Calculated properties

r²SCAN+D3(BJ) predicts that SrH2 (Fm-3m) has an E_form of -0.7 eV/atom. In experiments on SrH2 (Pnma), the formation enthalpy is -180.3 kJ/mol (298 K).

SevenNet-0 (machine-learned potential) gives MnFe2Co (Pmmm, #47) an E_form of -0.1 eV/atom.